Calculated properties

Formula, Symmetry, Functional, Volume [Å³/atom]
Ti6RuTeSe, "P-62m, #189", r2SCAN, 16.9